DFT results

formula; symmetry; system; method; result
BaCdBi2; I4/mmm, #139; -; r2SCAN; volume per atom 34.4 A^3/atom
Ca3Gd2Pb3; P63/mcm, #193; -; r2SCAN+rVV10; magnetic moment per atom 0.00 μB per atom
Sr2FeAs2; Ibam, #72; double counting: following, kelvin: 600; PBEsol+DMFT at 600 K; magnetic-ion share of the DOS at whichever edge of that gap has the smaller share 0.0 %
Hg4OF2; I-42d, #122; -; a fit to the RPA's screening (on r2SCAN's bands); range-separation parameter 1.25 Å⁻¹
BaPt2Cd2; I4/mmm, #139; -; PBE; volume per atom 24.5 A^3/atom
ordered Ga0.5Al0.5SiO3; Fmm2, #42; -; r2SCAN; magnetic moment per atom 0.00 μB per atom
lithium manganese(III) oxide (LiMnO2); I41/a, #88; -; r2SCAN; theoretical direct gap Eg^dir 1.23 eV
EuNi4Au; F-43m; -; r2SCAN; "mass per unit volume 11.31 g/cc; energy above the convex hull of competing phases 164 meV per atom; cohesive energy 4.16 eV atom⁻¹; density of states at the Fermi level 1.43 per eV per atom"